DFT (LDA) gives a sheet of SnS2 a theoretical smallest direct gap of 1.656 eV. r²SCAN+D3(BJ) predicts that a 2D form of InGaS2 (2L, θ = 180°, S-over-hollow registry) has a theoretical smallest direct gap of 1.895 eV. DFT-HSE06 predicts that a 2D form of BiSbSe2Te (two monolayers stacked with a 180° twist, selenium above selenium) has a theoretical smallest direct gap of 1.382 eV. HSE03 predicts that a 2D form of molybdenum disulfide (two monolayers stacked with a 180° twist, sulfur above sulfur) has a theoretical smallest direct gap of 2.220 eV. rev-vdW-DF2 predicts that a 2D form of molybdenum ditelluride (2L, θ = 180°, Te-over-hollow registry) has a theoretical smallest direct gap of 1.101 eV.